{"formula": "KC2HO2N10·H2O", "sg": "P21/c, monoclinic", "xc": "DFT-r2SCAN", "bulk elastic modulus [GPa]": 18}
{"formula": "Hf20SrS12", "sg": "P2/m, monoclinic", "xc": "DFT-r2SCAN", "bulk elastic modulus [GPa]": 116}
{"formula": "TiHgTeO6", "sg": "P312, trigonal", "xc": "DFT-r2SCAN", "bulk elastic modulus [GPa]": 122}
{"formula": "MgTb2S4", "sg": "Fd-3m, cubic", "xc": "DFT-r2SCAN", "bulk elastic modulus [GPa]": 67}
{"formula": "TiAlGdO5", "sg": "Pbam, orthorhombic", "xc": "r2SCAN+U", "bulk elastic modulus [GPa]": 189}
{"formula": "Ti6SrBa3HO13", "sg": "Cmmm, orthorhombic", "xc": "DFT-r2SCAN", "bulk elastic modulus [GPa]": 144}
{"formula": "Ga2In4Pt3Cs", "sg": "P3m1, trigonal", "xc": "r2SCAN+rVV10", "bulk elastic modulus [GPa]": 53}
{"formula": "Zr3Nb8C7", "sg": "P-3m1", "xc": "DFT-r2SCAN", "bulk elastic modulus [GPa]": 228}
{"formula": "Cu4Ni3CoV4", "sg": "P-1, triclinic", "xc": "DFT-r2SCAN", "bulk elastic modulus [GPa]": 178}
{"formula": "cubic La2O3", "sg": "Ia-3", "xc": "DFT-r2SCAN", "bulk elastic modulus [GPa]": 119, "experiment": "La2O3 (A-type hexagonal, P-3m1): bulk modulus 113 GPa"}
{"formula": "AuPtCo2Ta3", "sg": "Cmmm, orthorhombic", "xc": "DFT-r2SCAN", "bulk elastic modulus [GPa]": 219}
{"formula": "Hf4CsO7N", "sg": "C2/c, monoclinic", "xc": "DFT-PBEsol", "bulk elastic modulus [GPa]": 53}
{"formula": "Mn2Si", "sg": "Cmcm, orthorhombic", "xc": "DFT-r2SCAN", "bulk elastic modulus [GPa]": 132}
{"formula": "HfThO4", "sg": "P2/c, monoclinic", "xc": "DFT-r2SCAN", "bulk elastic modulus [GPa]": 173}
{"formula": "LiBSe2", "sg": "I-42d", "xc": "r2SCAN+rVV10", "bulk elastic modulus [GPa]": 61}
{"formula": "AlInMgSiO6", "sg": "R3, rhombohedral", "xc": "DFT-r2SCAN", "bulk elastic modulus [GPa]": 209}